Simulation summary

## non-crystalline Ga-Zn oxide of metal composition Ga:Zn = 1:5, O atom (bonded to 1 Ga and 3 Zn; 2.79 Å from the defect) at an O vacancy holding one H (charge -1; as H on metal; the missing O was bonded to 2 Ga and 1 Zn; nearest metals Ga at 1.4 Å, Ga at 1.6 Å, Zn at 1.7 Å, Zn at 3.2 Å and Zn at 3.3 Å)
LAK on r²SCAN geometries results
remark: such values missed their lab check; a learned potential made the glass; it may ionize in a larger cell; metals trap two of the electrons, and in HSE06 such forms are almost never as stable as charge +1
¹⁷O QCC (C_Q): 2.77 MHz

## non-crystalline In-Zn oxide of metal composition In:Zn = 2:1, O atom (bonded to 2 In and 2 Zn; 3.90 Å from the defect) at an O vacancy holding one H (charge -1; as H on metal; the missing O was bonded to 3 In; nearest metals In at 1.9 Å, In at 2.0 Å, In at 2.7 Å, Zn at 3.0 Å and Zn at 3.1 Å)
DFT-r2SCAN results
remark: such values missed their lab check; a learned potential made the glass; it may ionize in a larger cell; metals trap two of the electrons, and in HSE06 such forms are almost never as stable as charge +1
¹⁷O QCC (C_Q): 1.90 MHz
asymmetry η<sub>Q</sub> of the quadrupole coupling tensor: 0.84

## amorphous In-Ga-Zn oxide (In:Ga:Zn = 1:3:6), O atom (neighbours Ga at 1.94 Å (which has 4 O), Zn at 1.96 Å (4 O), Zn at 1.97 Å (4 O), Zn at 2.01 Å (3 O); 2.57 Å from the defect) at an O vacancy (charge +2; the missing O was bonded to 4 Zn; nearest metals Zn at 2.4 Å, Zn at 2.8 Å, Zn at 3.0 Å, Zn at 3.1 Å and Ga at 3.6 Å)
DFT-r2SCAN results
remark: such values missed their lab check; a learned potential made the glass; includes a lasting rearrangement of the glass
¹⁷O QCC (C_Q): 3.38 MHz
asymmetry η<sub>Q</sub> of the quadrupole coupling tensor: 0.63

## amorphous 2:1:2 indium-gallium-zinc oxide, O atom (bonded to 1 Ga and 3 Zn; 2.92 Å from the defect) at an O vacancy (charge +2; the missing O was bonded to 3 In and 1 Zn; nearest metals Zn at 2.0 Å, In at 2.2 Å, In at 2.6 Å, Zn at 2.8 Å and In at 3.2 Å)
HSE06 on r²SCAN geometries results
remark: such values missed their lab check; a learned potential made the glass
¹⁷O QCC (C_Q): 2.27 MHz